formula & space group & theory & absorption cross section per unit volume of a small sphere in water from 400 to 700 nm [μm²/μm³] & absorption cross section per unit volume of a small sphere in water from 700 to 1350 nm [μm²/μm³] \\
\hline
TiTaNi$_{4}$ & P4/mmm & r2SCAN & 6.0 & 5.1 \\
Y$_{2}$Cu$_{3}$Au & Fmmm & r2SCAN & 29 & 3.5 \\
Au$_{2}$SiTe$_{4}$ & I$\bar{4}$2m & r2SCAN+rVV10 & 13 & 15 \\
La8RhIn2 & C2/m & r2SCAN & 15 & 4.2 \\
Ca$_{2}$NiIr$_{3}$As$_{4}$ & P$\bar{4}$m2 & r2SCAN & 24 & 6.6 \\
Rh$_{6}$Sn$_{5}$B$_{2}$ & P$\bar{6}$2m & r2SCAN & 13 & 6.3 \\
BaAu$_{2}$Zn$_{6}$ & P4/mmm & r2SCAN & 10 & 3.2 \\
Y$_{6}$AuZn$_{2}$ & Immm & r2SCAN & 26 & 5.2 \\
LaCuZn & Pmma & r2SCAN & 28 & 3.5 \\
La5Au4Ga & P4/mmm & r2SCAN & 28 & 5.8 \\
Ta$_{3}$Rh$_{4}$In & Pmma & r2SCAN & 12 & 4.2 \\
Sc$_{2}$Fe$_{3}$Al & P6$_{3}$/mmc & r2SCAN & 15 & 4.3 \\